r2SCAN+rVV10 predicts that PtC in P2₁/m has an average volume per atom of 12.1 Å^3/atom. r2SCAN+rVV10 gives Mg₄Sb₃As₅ in Cm a net spin moment of 0.00 μB per atom. r2SCAN+rVV10 gives Sb2F5 in Pnnm a heat of formation of -2.33 eV per atom. r2SCAN gives Ru₂CrMg in Fm3̄m a theoretical density of 8.66 g/cm3, an energy above the lowest-energy combination of other phases of 182 meV atom⁻¹, a cohesive energy of the solid of 4.32 eV per atom and a density of states at the Fermi level of 0.35 per eV per atom. r2SCAN gives Ca5GeP2 in Pbcm a heat of formation of -1.06 eV per atom. r2SCAN gives Hf7Si in Im-3m a maximum on-site magnetic moment of 0.55 Bohr magnetons, a μ_0M_s of 0.00 T, a magnitude of the spin polarization at the Fermi level of 0.00 % and an energy change from FM to the most stable non-FM ordering of -11 meV per magnetic atom. r2SCAN gives CaMgCo2N2 in P-4m2 a net spin moment of 0.00 μB per atom. r2SCAN gives PaY₂C₂ in P3̄m1 a theoretical density of 7.01 g/cm3, a cohesive energy of the solid of 6.46 eV per atom and a density of states at the Fermi level of 0.662 per eV per atom. r2SCAN gives Ru₃Fe₂Si in P3̄m1 a theoretical density of 9.58 g/cm3, an energy above the lowest-energy combination of other phases of 5 meV atom⁻¹, a cohesive energy of the solid of 5.78 eV per atom and a density of states at the Fermi level of 0.37 per eV per atom. r2SCAN predicts that Al₂YLaO₆ in Imm2 has a net spin moment of 0.00 μB per atom. r2SCAN predicts that RbN in I4₁/amd has a theoretical density of 2.32 g/cm3, an energy above the lowest-energy combination of other phases of 54 meV atom⁻¹, a cohesive energy of the solid of 2.86 eV per atom and a density of states at the Fermi level of 0.45 per eV per atom. r2SCAN+rVV10 gives BeZnMgS₃ in Pna2₁ a theoretical density of 2.92 g/cm3, an energy above the lowest-energy combination of other phases of 49 meV atom⁻¹ and a cohesive energy of the solid of 4.02 eV per atom.